Computed values

We ran PBEsol on HSE06 geometries on Zn on Sn's site next to interstitial H in rutile SnO2 in P42/mnm (charge 0, spin 1/2, about C1 symmetry, nucleus: Sn with 6 O at 1.99 to 2.16 Å, 2.16 Å from the atom with the most spin) (remark: the isotropic part lacks core polarization) and found that its isotropic ¹¹⁹Sn hyperfine coupling a is 168 MHz and its axial ¹¹⁹Sn hyperfine coupling b (A∥ = a + 2b) is 4.54 MHz.
When the Mn_Ga-Sn_Ga associate in wurtzite GaN (charge +1, spin 2, about C1 symmetry, nucleus: Sn with 4 N at 2.02 to 2.05 Å, part of the defect, 3.27 Å from the atom with the most spin) is calculated with r2SCAN on HSE06 geometries (remark: the isotropic part lacks core polarization), the isotropic ¹¹⁹Sn hyperfine coupling a is -44.3 MHz and the axial ¹¹⁹Sn hyperfine coupling b (A∥ = a + 2b) is -1.78 MHz.